Computed values

Formula & Space group & System & Theory & Calculated Eg (direct) [eV] & lab value \\
\hline
ilmenite-type potassium metaantimonate & - & - & PBE0 & 5.585 & - \\
MgZnNF & P-6m2, No. 187 & (11-20) slab, 7.0 Å thin film & PBEsol+D3 & 1.595 & - \\
Al2BAs3 & P3m1, No. 156 & (11-20) slab, 5.8 Å thin film & DFT (PBE) & 0.197 & - \\
Si3GeSn2 & Imm2 & - & GLLB-SC & 0.457 & - \\
SrAgSF & P4/nmm, No. 129 & - & HSE06@PBE & 2.307 & - \\
GeAsSe & Pnna, No. 52 & - & r²SCAN+D3(BJ) & 1.947 & - \\
SrF2 & - & (111) film, about 10 Å thick, with H for the outermost F & DFT (PBE) & 4.840 & - \\
C & Fd-3m & (110) surface, 8.8 Å film, hydrogen-capped & rSCAN & 2.501 & bulk C (diamond, Fd-3m): smallest direct gap = 7.02 eV (single crystal, 295 K, type IIb, optical) \\
GeSi2N4 & P2_1/m, No. 11 & (010) slab, 5.9 Å thin film & HSE06 hybrid DFT & 2.837 & - \\
SnGeN2 & Ima2, No. 46 & - & HSE06+D3(BJ) & 2.054 & - \\
Mg2Sn3O8 & C2/m, No. 12 & - & DFT (PBEsol) & 2.533 & - \\
brookite (titania) & - & (010) slab, 13.8 Å thin film & PBEsol+U & 2.578 & bulk TiO2 (brookite, Pbca): band gap = 3.0 eV \\